1. Cu substituting for Ir at the Σ3 (112)[1-10] symmetric tilt grain boundary in CsCl-type IrAl, most stable site, one solute atom per 0.88 nm²: r²SCAN nearest Al neighbor distance of the Cu solute 2.48 Å, nearest Ir neighbor distance of the Cu solute 2.67 Å, atoms-in-molecules (AIM) charge of the Cu solute atom -0.60 e, volume of the Voronoi polyhedron around the Cu solute 13.6 Å³
2. Cu_Rh at the Σ3 (111)[1-10] STGB in CsCl-type RhAl, solute at its minimum-energy site, area per solute 0.61 nm²: r²SCAN nearest Al neighbor distance of the Cu solute 2.52 Å, nearest Rh neighbor distance of the Cu solute 2.60 Å, volume of the Voronoi polyhedron around the Cu solute 14.7 Å³
3. Cu substituting for Al at the Σ5 (310)[001] symmetric tilt grain boundary in CsCl-type NiAl, most stable site, one solute atom per 0.78 nm²: r²SCAN nearest Al neighbor distance of the Cu solute 2.40 Å, nearest Ni neighbor distance of the Cu solute 2.47 Å, volume of the Voronoi polyhedron around the Cu solute 12.8 Å³